Computed values

formula; symmetry; system; method; largest spin moment on one atom [μB]
CuRhF6; P-31c, no. 163; -; r²SCAN; 0.999
RuCo2NiAl4; C2, no. 5; Mn replacing Ru (MnRu), substituted fraction x = 1/4; r²SCAN; 3.211